O7 Ti2 Yb2 (Fd$\bar{3}$m)
functional: DFT-r2SCAN
formation energy per atom: -3.46 eV per atom